Calculated properties

Si nitride Si-N bond cleavage by HF + H3O⁺ (Si(NH2)F2-N(SiH3)2 cluster, water as solvent), 1 M pre-complexed etchant, +3 explicit H2O, associative route
functional: ωB97M-V/SMD//B3LYP-D4
remark: this method missed its lab check; probably overstates the barrier, as another protonated group would leave first; ωB97M-V's Si-N barriers are far below those from measured etch rates
ΔE‡_elec(gas) contribution to ΔG‡ (25 °C): 130.5 kJ/mol
continuum solvation contribution to ΔG‡ at 25 °C: -97.0 kJ/mol
zero-point energy contribution to the Gibbs free energy of activation at 25 °C: -0.1 kJ/mol
thermal enthalpy contribution to the Gibbs free energy of activation at 25 °C: -2.2 kJ/mol
entropic barrier −TΔS‡ at 25 °C: 2.7 kJ/mol

amorphous In2O3, O atom (bonded to 4 In; 2.67 Å from the defect) at an O vacancy (charge 0; the missing O was bonded to 4 In; nearest metals In at 1.6 Å, In at 2.1 Å, In at 2.1 Å and In at 2.7 Å)
functional: LAK on r²SCAN geometries
remark: such values missed their lab check; a learned potential made the glass; it may ionize in a larger cell
¹⁷O C_Q: 2.57 MHz

isolated slab with 8 metal-atom layers built from bulk P42/nmc HfO2 in the (100) orientation, clean surfaces, biaxial strain ε = +1.5%, indices of the 3.6 × 3.6 × 5.2 Å bulk cell
functional: HSE06 on r²SCAN+rVV10 geometries
remark: not checked against measurements
relative energy of the identically strained bulk counterpart (unstrained monoclinic P21/c bulk taken as zero): 165.1 meV per cation

AlCl3 adsorbed on fluorinated wurtzite ZnO(0001), with 5.6 bridging F per nm², coverage 0.92 per nm², intact
functional: r²SCAN+rVV10
remark: partly dissociated, with a bond stretched by over 18%; the slab has an unscreened polarization field; at best metastable, as a reacted form is lower in r2SCAN+rVV10; a bond of the surface opens
Bader charge on the adsorbate (net, positive for electron loss): 0.34 e
adsorption-induced vacuum level shift: 1.04 eV

the coincidence interface of IrAl(110) with Ta-terminated WC-type TaN(0001), matched at 9:16 surface cells, rotated by 5.9°, TaN strained by -0.4% and -4.2%
functional: r²SCAN+rVV10
remark: not checked against measurements; an idealized interface; the partner is strained, as a thick film wouldn't be
energy per unit area to cleave the IrAl just behind its interfacial layer: 4.5 J/m^2

amorphous In-Ga-Zn oxide (In:Ga:Zn = 2:3:1), In atom (with a share of the trapped electrons; neighbours O at 2.13, 2.21, 2.22 and 2.42 Å; nearest metal Ga at 2.69 Å; 2.03 Å from the defect) at an O vacancy (charge 0; the missing O was bonded to 1 In, 1 Ga and 1 Zn; nearest metals Ga at 1.4 Å, Zn at 2.0 Å, In at 2.0 Å, In at 3.3 Å and Zn at 3.4 Å)
functional: r2SCAN
remark: such values missed their lab check, which had only other elements; a learned potential made the glass; the sign means little, as η is near 1
¹¹⁵In quadrupolar coupling constant C_Q: -280 MHz
EFG asymmetry parameter η: 0.94

single O atom adsorbed on a free-standing 2H-WSe2 monolayer at +2% biaxial strain
functional: rev-vdW-DF2
remark: the same atoms are lower as another defect; not checked against measurements
binding energy of the free neutral atom to the sheet (positive if bound): 2.77 eV

a-In-Ga-O (cation ratio In:Ga = 3:1), O atom (neighbours In at 2.04 Å (which has 6 O), In at 2.06 Å (5 O), In at 2.07 Å (3 O); 3.63 Å from the defect) at an O vacancy (charge 0; the missing O was bonded to 4 In; nearest metals In at 1.8 Å, In at 2.2 Å, In at 2.3 Å, In at 2.4 Å and Ga at 3.6 Å), broadening of 1 eV, energy axis shifted so the ZnO peak matches experiment
functional: r²SCAN with half a core hole
remark: not checked against measurements; a learned potential made the glass
O K-edge absorption cross section at the 1st of 4 peaks: 0.81 Mb
O K-edge absorption cross section at the 2nd of 4 peaks: 0.96 Mb
oxygen K-edge X-ray absorption cross section at peak 3 of 4: 0.77 Mb
O K-edge absorption cross section at the 4th of 4 peaks: 0.52 Mb

gaseous CH2I2, name: diiodomethane
functional: binary-encounter-Bethe (BEB) theory on Hartree-Fock orbitals with an ωB97M-V threshold
remark: not checked against measurements
total cross section for ionization by electron impact at 10 eV: 0.175 Å²
total cross section for ionization by electron impact at 12 eV: 1.57 Å²
total cross section for ionization by electron impact at 15 eV: 3.87 Å²
total cross section for ionization by electron impact at 20 eV: 7.10 Å²
total cross section for ionization by electron impact at 30 eV: 10.8 Å²
total cross section for ionization by electron impact at 50 eV: 13.0 Å²

NiCl2 surface with (10-14) orientation, reaction Ni(OH)* + Cl* + H2O(g) → Ni(OH)2* + HCl(g) at a top Ni atom (originally bonded to 5 Cl), surface area of 1.44 nm² per cell
functional: HSE06-D3(BJ)//r²SCAN+rVV10
remark: not checked against measurements
ΔE of ligand uptake: 0.48 eV

Si3Ge:B (P-4m2, [B] = 7.5×10²⁰ cm⁻³, 2.08% of Si sites), ordered alloy, periodic array of neutral dopants, site beside 4 Si, at the undoped r2SCAN lattice, site symmetry -42m, no spin-orbit coupling
functional: HSE06 on r²SCAN geometries
remark: not checked against measurements; another form is close in energy, and other methods may prefer it
hole–dopant scattering potential (rms matrix element × cell volume) for states 0.57 Å⁻¹ apart and 0.32 eV from the band edge: 35 eV Å³

CH3NH adsorbed on Mo(111)
functional: RPBE//rev-vdW-DF2
remark: the same calculation in rev-vdW-DF2 missed its lab check
formation energy referenced to gas-phase CH4, NH3 and H2: 0.45 eV

trigonal Al3Pt2 (P-3m1, no. 164), V_Pt-V_Al divacancy
functional: r²SCAN + transition-state theory with r²SCAN vibrations
remark: this method missed its lab check on diffusion in compounds; a lower path may exist
log10 D_defect (cm²/s) at 300 °C, in-plane (⊥ c): -16.4

the gas-phase dissociation MoMe(CO) → Mo(CO) + CH3
functional: B2GP-PLYP-D3(BJ)//ωB97X-D3(BJ)
remark: not checked against measurements
BDE at 0 K: 2.65 eV

c-silicon, Pt_Si-F_i complex, charge 0, spin 1/2, about Cs symmetry, nucleus: Si with 4 Si at 2.35 to 2.37 Å, 3.81 Å from the atom with the most spin, mean of 2 alike
functional: HSE06
remark: sensitive to the k-mesh; the isotropic part lacks core polarization
Fermi-contact hyperfine coupling a for silicon-29: -27.2 MHz
silicon-29 dipolar hyperfine coupling constant (A∥ − A_iso)/2: -3.71 MHz

Ru on Co(0001)-supported pseudomorphic bilayer Cu (one adatom)
functional: transition-state theory on r²SCAN+rVV10 with RPBE's prefactor
remark: not checked against measurements; the added element's arrangement is assumed; only a scale, as the barrier is under 3 kT
adatom hop rate per path along the easy diffusion direction at 25 °C: 5.7e+11 s⁻¹
adatom hop rate per path along the easy diffusion direction at 100 °C: 7.2e+11 s⁻¹
adatom hop rate per path along the easy diffusion direction at 250 °C: 9.4e+11 s⁻¹
adatom hop rate per path along the easy diffusion direction at 400 °C: 1.1e+12 s⁻¹

AlN(10-10) surface with each top-layer Al capped by one NH2 and each top-layer N by one H, band of the umbrella of CH3 bonded to N (3 modes per cell) at the reacting site after the step N-H* + Hf(NEtMe)4 → N-Hf(NEtMe)3* + HNEtMe, in-plane cell area of 0.9 nm²
functional: r²SCAN+rVV10
remark: noisy force constants; the product may have lower forms
intensity-weighted band centre (harmonic): 1431 cm⁻¹

reaction [Co(C6H4O2)(H2O)4] ⇌ [Co(C6H4O2)(OH)(H2O)]⁻ + 2 H2O + H⁺ in aqueous solution, ligand, in any protonation state: catecholate
functional: ωB97M-V/C-PCM//B3LYP-D4 with no outer waters and a literature proton hydration energy
remark: the same calculation in ωB97M-V/SMD missed its lab check
acidity constant pK_a at 25 °C: 9.5

asymmetric 35.4° grain boundary (1 -4 1)/(-11 -4 5) (Σ27) in L12 Al3Lu
functional: PBEsol
remark: not checked against measurements
GBE: 1.07 J/m^2

gas-phase dissociative electron attachment e⁻ + Ti(OEt)4 → Ti(OEt)3⁻ + OEt
functional: B2GP-PLYP-D3(BJ)//ωB97X-D3(BJ)
remark: not checked against measurements; a structure keeps a stray imaginary mode
reaction threshold energy from thermochemistry at 0 K: 4.18 eV

6-atom In cluster on Ru(0001), with a full layer of H in fcc hollows, unreacted with the surface
functional: PBEsol
remark: the same calculation in r2SCAN+rVV10 missed its lab check; a larger cell may hold a lower, longer shape
energy of the heaped or upright form less the flat-lying form: 0.26 eV

isolated neutral H–Cs atom pair, energetically lowest electronic state obtained
functional: scalar-relativistic r²SCAN
highest occupied one-electron energy level at an internuclear separation of 0.6 Å: -2.83 eV
highest occupied one-electron energy level at an internuclear separation of 0.7 Å: -2.68 eV
highest occupied one-electron energy level at an internuclear separation of 0.8 Å: -2.60 eV
highest occupied one-electron energy level at an internuclear separation of 0.9 Å: -2.64 eV
highest occupied one-electron energy level at an internuclear separation of 1 Å: -2.65 eV
highest occupied one-electron energy level at an internuclear separation of 1.1 Å: -2.58 eV

Mn5Si3-type Y5Si3, after r2SCAN structural relaxation
functional: r2SCAN
(ρ₀λ)_a, constant mean free path: 47.2 ×10⁻¹⁶ Ω m²
ρ₀λ product along c (constant mean free path approximation): 33.6 ×10⁻¹⁶ Ω m²
resistivity-mean free path product ρλ in the constant-λ approximation (from the orientationally averaged conductivity): 41.6 ×10⁻¹⁶ Ω m²

amorphous SiO2 with 4.1 × 10¹⁴ Si-CH3 groups/cm², etch step (*O)3Si(CH3) + HF(g) + HF(g) → (*O)2SiF(CH3) + *OH + HF(g) (HF breaking the Si-O back bond, with a second HF as the proton's relay), scission of the 1.66 Å bond at the Si with starting bonds Si-O 1.61, 1.64, 1.66 Å and Si-C 1.84 Å, in-plane cell area 1.45 nm²
functional: r²SCAN+rVV10
remark: not checked against measurements; may include the release of crowding strain; one patch of a glass that a learned potential made; one site of one small amorphous model
reaction energy from separated reactants to separated products: -1.67 eV
energy of the adsorbed products relative to the separated reactants: -2.06 eV

a shorted capacitor of wurtzite AlN (0001) between Ti-ended TiN(111) electrodes, 8 cation planes thick, rock-salt TiN strained to fit the film, abrupt single-domain model
functional: LDA on r²SCAN+rVV10 geometries
remark: the same calculation in r2SCAN+rVV10 missed its lab check; sensitive to spin; includes any change in the interface's bonding
change in electron Schottky barrier height on polarization reversal (P away from minus toward the electrode): -0.26 eV

amorphous In-Ga-Zn oxide (In:Ga:Zn = 2:1:1), Zn atom (bonded to 4 O at 1.89 to 2.13 Å), defect-free, quenched sample 2
functional: r2SCAN
remark: such values missed their lab check; a learned potential made the glass
⁶⁷Zn quadrupolar coupling constant C_Q: 29.3 MHz
EFG asymmetry parameter η: 0.82

Al-site P at the [1-10] symmetric tilt Σ3 (111) grain boundary in CsCl-type RhAl, one solute per 0.61 nm² of boundary area
functional: r2SCAN
remark: not checked against measurements; the fracture surfaces are metastable
effect of solute on work of separation, per solute atom, Rice-Wang (positive = cohesion-enhancing, negative = embrittling), ground-state solute site on either fracture surface: -1.60 eV
ΔW_sep (solute at its lowest-energy fracture-surface site): -0.42 J/m^2
segregation energy at the free surface for the solute in its preferred site on either fracture surface, zero at a substitutional site in bulk RhAl (negative = segregates): -3.05 eV

LaAlO3 in its perovskite form, (001) film at +2% biaxial strain, space group Imma, pseudocubic axes a ≤ b, single domain at 0 K and fixed strain
functional: LDA
remark: not checked against measurements
relative permittivity normal to the film between −1 and +1 MV/cm: 23.6
induced out-of-plane polarisation at a field of 1 MV/cm: 2.00 μC/cm2
stored energy density at an out-of-plane field of 1 MV/cm: 1.00 J/cm³

Sb-substituted m-phase ZrO2 (P21/c) with a Sb cation fraction of 12.5% and a compensating O-vacancy fraction of 3.12%, fully relaxed, single Zr28Sb4O62 SQS
functional: r²SCAN+rVV10
remark: not checked against measurements
tr(ε_∞)/3: 5.10

α-Al2O3 (R-3c), interstitial Fe, charge -1, spin 1/2, about C1 symmetry, nucleus: Al with 4 O at 1.78 to 2.20 Å and 1 Fe at 2.14 Å, 2.14 Å from the atom with the most spin
functional: DD-PBE0 on HSE06 geometries
remark: this charge is never the stable one; the isotropic part lacks core polarization
isotropic hyperfine parameter a for ²⁷Al: -367 MHz
axial hyperfine coupling constant b of ²⁷Al with A∥ = a + 2b: -8.64 MHz

cleavage of the Sc–O bond by HCl in water for the Sc(OH)F(H2O)-OSc(OH)2(H2O) cluster model of Sc2O3, explicit solvation by 3 extra waters, 1 molar etchant in preassociated form, bond from metal to entering group formed first
functional: LC-ωPBE-D3(BJ)/SMD//B3LYP-D4
remark: this method missed its lab check; the metal has fewer neighbors than in many solids, so may react far more easily than its film; the metal may hold too few waters; ωB97M-V's barriers on metals are below measured ones; forms with a further bridge, which can be much lower, were left out
effective activation Gibbs energy at 25 °C (maximum rise above the lowest preceding minimum, reactants included): 53.2 kJ/mol
log10 k (Eyring, per bond, k in s⁻¹, 25 °C, 1 M preassociated etchant): 3.5

NH2/NH-terminated β-Si3N4(0001) (6.0 NH2 nm⁻², 6.0 NH nm⁻²), reaction N-H* + N-SiH2(NHtBu)* → (N)2SiH2* + tBuNH2 (later ligand exchange; following N-H* + SiH2(NHtBu)2 → N-SiH2(NHtBu)* + tBuNH2; the grafted Si is bonded to one NH of the surface), A = 1.50 nm² per surface cell
functional: rev-vdW-DF2//r²SCAN+rVV10
remark: not checked against measurements
E_rxn to fully separated products: 0.62 eV
reaction energy to the adsorbed products, before desorption: 0.36 eV
energy required to desorb the gaseous product: 0.26 eV